Computed values

Formula  Method  Remark  Acceptor ionization energy (0/-) [eV]  (0/-) level's depth below the conduction band minimum [eV]  Charge-state transition energy E(0/-1) on the absolute vacuum scale [eV]  (-/2-) level relative to the valence band maximum [eV]  (-/2-) level's depth below the conduction band minimum [eV]  Charge-state transition energy E(-1/-2) on the absolute vacuum scale [eV]
platinum atom replacing molybdenum in a free-standing 2H-MoS₂ monolayer  dielectric-dependent range-separated hybrid r2SCAN  such values missed their lab check  1.92  0.84  -4.74  2.85  -0.10  -3.80